* ordered Al0.375In0.625P0.25Sb0.75 (Pm): HSE (remark: doubtful: it includes the strain energy of another functional's geometry) formation energy from the elements -0.24 eV atom⁻¹
* NbSe2 (Cmcm): rev-vdW-DF2 electronic density of states near the Fermi level (within about 0.4 eV) 0.743 states/eV per atom
* W2MoN3 (P1), neutral Mo vacancy, 36-atom cell, from the pure elements: MACE-MPA-0 (machine-learned potential) E_f 0.03 eV
* Zr2VSe6 (R-3): LDA volume 21.7 Å³/atom